{"compound": "step RuH* + H* ⟶ H₂* + Ru* on the Ru(0001) slab", "method": "harmonic transition-state theory on r2SCAN+rVV10//rev-vdW-DF2", "remark": "the same calculation in rev-vdW-DF2 missed its lab check on barriers", "log10 of the forward rate constant in s⁻¹ (200 °C, per site at unit coverages)": 7.4, "log10 of the forward rate constant in s⁻¹ (300 °C, per site at unit coverages)": 8.7, "log10 of the forward rate constant in s⁻¹ (400 °C, per site at unit coverages)": 9.5, "log10 of the backward rate constant in s⁻¹ (300 °C, per site at unit coverages)": 12.7}
{"compound": "Σ13 (111) twist grain boundary in fcc Ir", "method": "r²SCAN", "remark": "this method missed its lab check", "grain boundary energy [J/m²]": 0.919, "excess volume per area [Å]": 0.13}
{"compound": "monoclinic hafnia", "system": "vanadium dopant on a hafnium site, net spin 1 μB at charge 0 and 2 μB at charge -1", "method": "DD-r2SCAN", "remark": "such values missed their lab check", "relaxation energy (charge 0, from the geometry of charge -1) [eV]": 1.09, "Huang Rhys factor (charge 0, from the geometry of charge -1)": 23, "effective phonon energy (charge 0, along the 0/-1 configuration coordinate) [meV]": 42, "relaxation energy (charge -1, from the geometry of charge 0) [eV]": 1.25, "Huang Rhys factor (charge -1, from the geometry of charge 0)": 27, "effective phonon energy (charge -1, along the 0/-1 configuration coordinate) [meV]": 41}
{"compound": "Ag at the coincidence interface of Cu(111) with bcc Ta(110)", "system": "one solute atom per 0.78 nm², matched at 14:10 surface cells, rotated by 10.2°, Ta strained by 3.1% and -2.7%", "method": "r²SCAN", "remark": "this method missed its lab check; an idealized interface, with no sites tried inside the Ta; the conductor would break within itself first", "Rice-Wang change in the work of separation per solute atom (negative if embrittling) (solute on the Ta fracture surface) [eV]": -0.73, "change in the work of separation per area (solute on the Ta fracture surface) [J/m²]": -0.15}
{"compound": "Si₂N₂O (amorphous, surface groups per nm²: 1.7 NH₂, 3.4 OH, 3.4 NH)", "system": "etch step (*NH)(*O)SiF2 + H2O(g) → (*O)SiF2(OH) + *NH2 (H2O breaking the Si-N back bond; once the site has reacted with 1 HF), at the Si that starts bonded to F at 1.58, F at 1.60, O at 1.62 and N at 1.68 Å, whose 1.68 Å bond breaks, 1.18 nm² cell", "method": "r2SCAN+rVV10", "remark": "one patch of a glass that a learned potential made; one site of one small amorphous model; the surface is metastable, as it has a lower form", "zero-point correction to the adsorption energy before reaction [eV]": 0.11}
{"compound": "rhodium metal (Rh)", "space_group": "Fm-3m", "system": "Br trapped at a vacancy, vacancies in equilibrium, under 1 bar of Br2, if no compound forms", "method": "PBEsol on rescaled r2SCAN geometries", "remark": "not checked against measurements", "log10 of the solubility in Br atoms per host atom (100 °C)": -41.7, "log10 of the solubility in Br atoms per host atom (400 °C)": -24.7, "log10 of the solubility in Br atoms per host atom (800 °C)": -16.7}
{"compound": "an O vacancy with added 2 F near the interface of amorphous Al2O3 on amorphous InGaZnO4", "system": "1.2 Å into the amorphous Al2O3 from interface 1", "method": "r²SCAN", "remark": "one site in one model; includes a wider rearrangement of the stack; not checked against measurements", "binding energy (positive if bound) relative to 2 free F atoms (charge 0 before and after) [eV]": 9.68}
{"compound": "[Cu(S₂O₃)(H₂O)₃] in water", "system": "square pyramidal, doublet, ligand bound by 1 S and 1 sulfuryl O; ligand, in any protonation state: thiosulfate", "method": "ωB97M-V/SMD//B3LYP-D4 with no outer waters", "Wiberg bond order from Cu to the ligand's sulfuryl O": 0.23, "Wiberg bond order from Cu to the ligand's S": 0.43, "lowest Wiberg bond order from Cu to water": 0.07, "highest Wiberg bond order from Cu to water": 0.16}
{"compound": "gaseous Sb(CF3)", "system": "name: (trifluoromethyl)antimony", "method": "ωB97M-V//ωB97X-D3(BJ)", "change in the cation's energy on relaxing from the neutral's geometry [eV]": -0.20, "change in the anion's energy on relaxing from the neutral's geometry [eV]": -0.08}
{"compound": "bare W(100)", "system": "one impact of a neutral 8 eV He atom, incident along the normal, on a line that passes 1.81 Å from W at the top and 1.89 Å from W at the top, slab at 0 K, depths below the host's highest atom, negative above it", "method": "r2SCAN molecular dynamics", "remark": "one trajectory, not a mean", "distance from the projectile to its nearest atom (at 0.7 fs) [Å]": 3.52, "distance from the projectile to its nearest atom (at 4 fs) [Å]": 2.98, "distance from the projectile to its nearest atom (at 7.4 fs) [Å]": 2.50, "distance from the projectile to its nearest atom (at 10.8 fs) [Å]": 2.10, "distance from the projectile to its nearest atom (at 14.6 fs) [Å]": 1.86, "distance from the projectile to its nearest atom (at 19.1 fs) [Å]": 1.76}
{"compound": "reduced-density amorphous InGaZnO₄ (ρ = 5.24 g cm⁻³)", "system": "In atom (bonded to 5 O; 3.00 Å from the defect) at interstitial H (charge -1; as H on metal; nearest metals Ga at 1.5 Å, Zn at 2.7 Å, Ga at 2.8 Å, Ga at 3.0 Å and In at 3.0 Å)", "method": "HSE06 on r2SCAN geometries", "remark": "such values missed their lab check, which had only other elements; a learned potential made the glass; usually not the lowest form at this charge", "quadrupole coupling C_Q of ¹¹⁵In [MHz]": 391}
{"compound": "C₂H₄_ad → 2 CH₂_ad on Al/Co-terminated CoAl(110)", "method": "optB88-vdW//rev-vdW-DF2", "remark": "not checked against measurements", "reaction energy (each species adsorbed separately) [eV]": 0.73}
{"compound": "180-degree domain wall lying in (010) in ferroelectric Pca21 Hf₀.₆₂₅Zr₀.₃₇₅O₂", "system": "with the tetragonal pattern reversed and the polar layers in register, which is locally Pbca, one random arrangement of 168 sites", "method": "r2SCAN+rVV10", "lattice constant a (of a single domain) [Å]": 5.245, "lattice constant b (of a single domain) [Å]": 5.035, "lattice constant c (of a single domain) [Å]": 5.058}
{"compound": "interstitial H in non-crystalline In₂O₃", "system": "180-atom sample no. 7, Fermi level at the conduction band minimum, against ½H2", "method": "HISS", "remark": "a learned potential made the glass; the activation energy is too high, to judge by measurements", "lowest formation energy plus long-range migration barrier (charge +1) [eV]": 0.12}
{"compound": "amorphous SiO₂ with a surface OH density of 4.1 nm⁻²", "system": "Si atom (in a molecule with no bond to the surface; bonded to O and 3 C) of intact adsorbed SiMe3(OEt), coverage 0.69 per nm²", "method": "PBEsol ΔSCF on r2SCAN+rVV10 geometries", "remark": "its lab check passed, but had no case like this; one small patch, and a learned potential made the glass; the surface is metastable, as it has a lower form", "core-level Si 2p3/2 binding energy (from the vacuum level of the adsorbate-free surface, calibrated to one measured line) [eV]": 106.04, "core-level Si 2p3/2 binding-energy shift (relative to the substrate's own line) [eV]": -2.55}
{"compound": "single Cu_Si defect 6.1 Å beneath the Si-terminated CoSi₂(111) surface", "method": "RPBE on rescaled rev-vdW-DF2 geometries", "remark": "the same calculation in rev-vdW-DF2 missed its lab check on pure metals; the thin clean slab is slightly more stable with its upper planes slid", "substitution energy (Cu taken from solid Cu, Si returned to solid Si) [eV]": 1.21}
{"compound": "zirconium dioxide (ZrO₂)", "space_group": "P4₂/nmc", "system": "tetragonal structure, in tension along [001], other stresses relaxed", "method": "r²SCAN", "remark": "this method missed its lab check; in r2SCAN an instability sets in before the peak", "ideal tensile strength (first peak of the true stress) [GPa]": 18.1, "ratio of the ideal strength to the Young's modulus": 0.063}
{"compound": "amorphous In-Zn oxide (In:Zn = 1:1)", "system": "Zn atom (bonded to 4 O; 2.39 Å from the defect) at interstitial H (charge -1; as a hydroxyl; nearest metals Zn at 2.4 Å, Zn at 2.6 Å, Zn at 2.7 Å, Zn at 2.7 Å and Zn at 2.9 Å)", "method": "LAK on r2SCAN geometries", "remark": "such values missed their lab check; a learned potential made the glass; it may ionize in a larger cell; metals trap two of the electrons, and in HSE06 such forms are almost never as stable as charge +1; includes a lasting rearrangement of the glass", "quadrupole coupling C_Q of ⁶⁷Zn [MHz]": 18.0}
{"compound": "gaseous GeF4(PMe3)", "system": "name: tetrafluoro(trimethylphosphine)germanium", "method": "B2GP-PLYP-D3(BJ)//ωB97X-D3(BJ)", "remark": "not checked against measurements", "vertical ionization energy [eV]": 10.38, "adiabatic ionization energy (the cation is in loosely held pieces) [eV]": 8.40, "adiabatic electron affinity (the anion is in loosely held pieces) [eV]": 0.82, "anion vertical detachment energy (the anion is in loosely held pieces) [eV]": 3.97}
{"compound": "interstitial oxygen in amorphous indium gallium oxide (In:Ga = 1:5)", "system": "at a site where it rests at charge 0 as a peroxide ion, with O bonded to Ga at 1.97 Å, Ga at 2.01 Å, and O bonded to Ga at 1.92 Å, Ga at 2.02 Å", "method": "HSE", "remark": "a learned potential made the glass; not checked against measurements, and a related check on crystals missed; the RPA puts such levels lower in energy; one site in one model", "transition level below conduction band (0/-2) [eV]": 1.28}
{"compound": "amorphous Si3N4 with 4.3 NH2 and 4.3 NH per nm²", "system": "reaction Mo(CO)6 → MoC6O6(NH2)* (in which the surface's Si-N bond parts, with what it took from the surface in brackets) at a full inhibitor layer of methanesulfonic acid (bound by MeSO3H + NH2* → CH3SO3* + NH3; 3.4 per nm²), 1.16 nm² cell, gas at 10 Pa", "method": "transition-state theory on rev-vdW-DF2//r2SCAN+rVV10", "remark": "not checked against measurements; an unconfirmed saddle; its edge-sharing tetrahedra may be unusually reactive; one patch of a glass that a learned potential made; the product can fall back, so it assumes a further step that takes 1 s; the slab has a lower form; with estimated vibrations", "log10 of the net rate per site in s⁻¹, ignoring competing reactions (150 °C)": -24.0, "log10 of the net rate per site in s⁻¹, ignoring competing reactions (250 °C)": -19.7, "log10 of the net rate per site in s⁻¹, ignoring competing reactions (350 °C)": -18.4}
{"compound": "GaAl₇N₈", "space_group": "Cm", "system": "Ta(Al), an ordered alloy, on the 4b site with 4 N neighbours at a mean 1.89 Å", "method": "r²SCAN", "remark": "the spin is unsure", "unpaired electrons (charge +2)": 0.0, "unpaired electrons (charge +1)": 1, "unpaired electrons (charge 0)": 2, "local moment on the Ta atom (charge +1, in its PAW sphere) [μB]": 0.63, "local moment on the Ta atom (charge 0, in its PAW sphere) [μB]": 1.19}
{"compound": "adsorbed CH₃CCN(CH₃)CH₃ on Al/Ni-terminated NiAl(110)", "method": "r2SCAN+rVV10//rev-vdW-DF2", "remark": "the same calculation in rev-vdW-DF2 missed its lab check on binding energies", "harmonic free energy of adsorption at 10 Pa (200 °C) [eV]": -1.00, "harmonic free energy of adsorption at 10 Pa (300 °C) [eV]": -0.68, "harmonic free energy of adsorption at 10 Pa (400 °C) [eV]": -0.36}
{"compound": "Li₂Pd", "space_group": "P6/mmm", "system": "r2SCAN structure", "method": "PBEsol + Boltzmann transport with a constant mean free path", "remark": "not checked against measurements; the lattice has imaginary phonons at 295 K in one or more functionals", "transverse orbital magnetoresistance Δρ/ρ (averaged over three axes, with field times mean free path at 100 T nm) [%]": 0.35, "transverse orbital magnetoresistance Δρ/ρ (averaged over three axes, with field times mean free path at 1000 T nm) [%]": 17, "longitudinal orbital magnetoresistance Δρ/ρ (averaged over three axes, with field times mean free path at 100 T nm) [%]": 0.15, "longitudinal orbital magnetoresistance Δρ/ρ (averaged over three axes, with field times mean free path at 1000 T nm) [%]": 6.9}
{"compound": "Ga vacancy near the interface of Al2O3 on GaN(0001)", "system": "0.8 Å into the GaN from interface 1, the Ga face, (0001), of GaN against Al2O3, at a site bonded to 3 N + 1 O", "method": "HSE", "remark": "one site in one model; includes a wider rearrangement of the stack; not converged with the cell's size; this method missed its lab check", "transition level above valence band of GaN (-2/-3) [eV]": 2.18, "transition level below conduction band of GaN (-2/-3) [eV]": 1.03, "transition level above valence band of amorphous Al2O3 (-2/-3) [eV]": 2.60, "transition level below conduction band of amorphous Al2O3 (-2/-3) [eV]": 2.84}
{"compound": "iPrOH adsorbed on bare Ge(100), with buckled dimers (p(2×2))", "system": "coverage 0.78 per nm², intact", "method": "HSE06-D3//r2SCAN+rVV10", "remark": "the same calculation in r2SCAN+rVV10 missed its lab check", "adsorption energy (negative if bound) [eV]": -1.04}
{"compound": "diamond cubic silicon", "space_group": "Fd-3m", "system": "Osᵢ, in its lowest form at each charge", "method": "HSE", "transition level above the valence band top at a hydrostatic volume change of -1.5% (0/-1) [eV]": 1.100, "transition level above the valence band top at a hydrostatic volume change of +1.5% (0/-1) [eV]": 1.152}
{"compound": "bare α-Al₂O₃ (1-102) substrate", "system": "surface Al atom (bonded to 6 O; 1.7 Å below the surface's top heavy atom; one of 10 alike)", "method": "HSE06 ΔSCF on r2SCAN+rVV10 geometries", "remark": "its calibration, in a metal, may not carry over", "core-level Al 2p3/2 binding energy (from the vacuum level, calibrated to one measured line) [eV]": 79.26}
{"compound": "0.50 ML O/Mo(110) in the (2×1) phase (3-fold hollow sites)", "system": "reaction aniline → C6H6N* + H* (by C-H scission, on the surface's metal atoms), 1.12 nm² cell", "method": "rev-vdW-DF2//r2SCAN+rVV10", "remark": "r2SCAN+rVV10 missed its lab check on barriers", "activation barrier (from the adsorbed state) [eV]": 1.18, "transition-state energy (relative to the separated reactants) [eV]": -0.04}
{"compound": "Rh adatom on bare AlN(10-10)", "method": "transition-state theory on HSE06//r2SCAN+rVV10 with r2SCAN+rVV10's prefactor", "remark": "the same calculation in r2SCAN+rVV10 missed its lab check on barriers", "rate per path of hopping in the easiest direction (25 °C) [s⁻¹]": 6e+07, "rate per path of hopping in the easiest direction (100 °C) [s⁻¹]": 5e+08, "rate per path of hopping in the easiest direction (250 °C) [s⁻¹]": 5.5e+09, "rate per path of hopping in the easiest direction (400 °C) [s⁻¹]": 2.1e+10}
{"compound": "one rhenium atom on an unsupported 1H-TaS₂ monolayer with a pair of sulfur vacancies stacked directly above one another in the two faces", "method": "RPBE on rev-vdW-DF2 geometries", "remark": "the same calculation in r2SCAN+rVV10 missed its lab check", "energy relative to an adatom on the pristine sheet (at its deepest site) [eV]": -0.59, "energy relative to an adatom on the pristine sheet (at the transition state for passing through) [eV]": 2.00}
{"compound": "SiCl₄* dissociation to SiCl₃* + Cl* on the CoSi(100) surface exposing both Co and Si", "method": "optB88-vdW//rev-vdW-DF2", "remark": "the same calculation in rev-vdW-DF2 missed its lab check", "activation barrier from the adsorbed reactant [eV]": 0.57, "energy of the transition state relative to the gas-phase reactant [eV]": -0.15}